Calculated properties

GeH(OH)2-SiH3 + H2O2 reaction in water (Ge–Si bond oxidation, cluster model of SiGe), pathway other than the lowest located, oxidation via two or more elementary steps, 3 additional waters treated explicitly, 1 molar etchant by PBE0-D3(BJ)/SMD//B3LYP-D4 (remark: this method missed its lab check; rough, as a constrained structure stands in for a saddle; ωB97M-V's barriers for Ge and SiGe are far above those from measured etch rates) -> Δ‡G at 25 °C (greatest increase from the reactants or any preceding local minimum) 92.2 kJ/mol
ethylenediamine-promoted Ge–Si bond hydrolysis of the SiGe cluster model Ge(SiH3)(OH)2-SiH3 in water, extra explicit waters: 3, etchant: 1 M, mechanism: associative by ωB97M-V/SMD//B3LYP-D4 (remark: this method missed its lab check; ωB97M-V's barriers for Ge and SiGe are far above those from measured etch rates) -> Δ‡G at 25 °C (greatest increase from the reactants or any preceding local minimum) 93.7 kJ/mol, log10 of the Eyring rate constant per bond (s⁻¹) at 25 °C and 1 M etchant -3.6, log_10 of the per-bond second-order Eyring rate constant (M⁻¹ s⁻¹) at 25 °C in the dilute limit -3.6